First-principles data

Formula, Symmetry, System, Functional, Surface energy [J/m2]
L12 FeNi3, Pm-3m, "(111) surface, 6.0 Å film", PBEsol, 2.38
C2 Ta1 Zr1, P4/mmm, "(110) slab, 9.1 Å thin film", PBEsol, 1.64